With LAK ΔSCF on r²SCAN geometries, we obtain for an O atom (neighbours Ga at 1.95 Å (which has 3 O), Ga at 1.96 Å (5 O), In at 2.06 Å (4 O); 2.37 Å from the defect) at an O vacancy (charge 0; the missing O was bonded to 2 In, 1 Ga and 1 Zn; nearest metals Ga at 1.4 Å, In at 2.0 Å, Zn at 2.5 Å, In at 2.7 Å and Zn at 3.2 Å) in amorphous InGaZnO4 (remark: not checked against measurements; a learned potential made the glass) a core-level O 1s binding-energy shift (relative to its element's mean in the defect-free film) of -0.20 eV.

Calculations on an O atom (bonded to 2 Zr at 2.04 to 2.18 Å and 1 Hf at 2.12 Å; 5.8 Å into the orthorhombic Hf0.5Zr0.5O2 from the interface) in a stack of orthorhombic Hf0.5Zr0.5O2(100) on amorphous Al2O3 with r²SCAN ΔSCF on HSE06 geometries (remark: atoms' shifts narrowly missed their lab check; one small model of the interface; the alloy is an ordered stand-in) yield a core-level O 1s binding-energy shift (relative to the mean line inside the orthorhombic Hf0.5Zr0.5O2) of -0.13 eV.